First-principles data

[r²SCAN+rVV10] InRe3Te4Br2 (#12): energy of formation = -0.3 eV per atom
[r²SCAN+rVV10] CsOH·6H2O (#25): net moment = 0.0 μB per atom
[r2SCAN meta-GGA] CsBaNpZrO6 (P4/nmm): density = 7.30 g/cm³, energy above competing phases = 120 meV/atom, cohesive energy = 6.16 eV/atom
[DD-r²SCANH] CaAl2SiO6 (#5): calculated band gap = 8.5 eV
[r2SCAN meta-GGA] CaIr4Ga4 intermetallic (#139): bulk modulus = 157 GPa
[G0W0@r²SCAN, before the exciton] Li2SrMg(PO4)2 (P-3): calculated band gap by G0W0, before the exciton = 9.45 eV
[DFT (PBE)] uranium zirconium nitride (UZr4N5) (#87): volume = 13 Å³ per atom
[r2SCAN meta-GGA] Cu2FeHfS4 (Pc): volume = 19 Å³ per atom